DFT results

tetragonal ordered Ta₀.₅Nb₀.₅C (P4/mmm)
functional: r²SCAN
TCR at 300 K: 0.39 % per K
77 K resistivity: 3.1 μΩ·cm
8 nm wire resistivity at 300 K along the best of three axes: 26 μΩ·cm
current-weighted electron mean free path at 300 K: 3.4 nm
τ_Drude (300 K): 3.6 fs
electronic thermal conductivity from the Wiedemann–Franz law at 300 K: 34 W/mK

RbCdBr3 (Pnma)
functional: r2SCAN+rVV10
average self-force constant of Rb: 29 N/m
average self-force constant of Cd: 73 N/m
average self-force constant of Br: 51 N/m

monoclinic ScO₂ (C2/m), for T = 300 K
functional: r²SCAN
upper cut-off frequency enclosing 50% of the integrated spectral thermal conductivity κ(ω) for 100 nm grains: 182 cm^-1
upper cut-off frequency enclosing 90% of the integrated spectral thermal conductivity κ(ω) for 100 nm grains: 344 cm^-1

orthorhombic LiGe₂N₃ (Cmc2₁)
functional: r²SCAN
volume: 11.1 A^3/atom